According to r2SCAN, Fe7Co (P4/mmm) has an average DOS within approximately ±0.4 eV of the Fermi level of 0.626 states/eV per atom, a spin polarization near EF of -39.08 % and a max. atomic spin moment ms of 2.652 Bohr magnetons. At the PBEsol level, the (10-10) surface of InAl2P2As (P63mc) (10.4 Å film) shows a surface energy σ of 0.62 J/m2. At the HSE06 level, NbMo2CrN2 (P4mm) (remark: doubtful) shows a theoretical band gap of 0.00 eV. According to HSE06, the (001) face of Rb5ClI4 (Immm) (d_slab = 12.7 Å) has a theoretical band gap of 4.16 eV.